Simulation summary

[RPBE on r²SCAN geometries] ScAl in Pm-3m, dissolved Ta, rich limits set by the pure elements or spontaneous vacancies, ignoring other compounds (remark: the same calculation in r2SCAN missed its lab check; this route is in doubt): equilibrium activation energy of diffusion by Al vacancies, from its most stable site (Sc-rich) = 3.05 eV, equilibrium activation energy of diffusion by Al vacancies, from its most stable site (Al-rich) = 3.99 eV